First-principles data

ScVO2(SeO3)2 in P21/c was studied in r²SCAN, where its mean Bader basin volume (Sc) equals 8.4 Å³, its mean Bader basin volume (V) equals 7.4 Å³, its mean Bader basin volume (Se) equals 16.3 Å³ and its mean Bader basin volume (O) equals 15.5 Å³. plutonium disulfide in P4/nmm was studied in r²SCAN, where its interband ε2 (3 eV) equals 5.3 and its interband ε2 (5 eV) equals 5.9. Within r²SCAN, Ag4In3Sn in Pmm2 is found to have an elastic constant (C11) of 65.6 GPa, an elastic constant (C12) of 55.6 GPa, an elastic constant (C13) of 52.7 GPa, an elastic constant (C22) of 94.0 GPa, an elastic constant (C23) of 61.0 GPa and an elastic constant (C33) of 121 GPa. AgAuIn in P4/nmm was studied in r²SCAN, where its permittivity at 633 nm (ε1) equals -17 and its permittivity at 633 nm (ε2) equals 9.9. Within r²SCAN, Ti6Ir2In in C2/m is found to have an electrons per atom (filled shells, Ti 3d) of 2.9, a band centre from the Fermi level (filled shells, Ti 3d) of -1.68 eV, an electrons per atom (filled shells, Ir 5d) of 8.0, a band centre from the Fermi level (filled shells, Ir 5d) of -3.72 eV, an electrons per atom (filled shells, In 5s) of 1.2 and a band centre from the Fermi level (filled shells, In 5s) of -6.50 eV. Within r²SCAN, CaPtCuSi2 in I-4m2 is found to have a formation energy of -0.71 eV/atom. Sc5Pd6Al in Immm was studied in r²SCAN, where its formation energy equals -0.90 eV/atom. ZnVSi2O6 in C2/c was studied in r2SCAN+U, where its field gradient Vzz (Zn) equals -9.76 ×10²¹ V/m², its field gradient's asymmetry (Zn) equals 0.27, its quadrupole coupling size (Zn) equals 28.8 MHz, its highest NQR line (Zn) equals 8.52 MHz, its field gradient Vzz (V) equals -2.01 ×10²¹ V/m² and its field gradient's asymmetry (V) equals 0.53.